InYAl in P63/mmc was studied in PBEsol, where its density of states within about 0.2 eV of the Fermi level equals 0.420 states/eV per atom.

rock salt BiSe was studied in r2SCAN+SOC, where its density of states within about 0.2 eV of the Fermi level equals 0.510 states/eV per atom.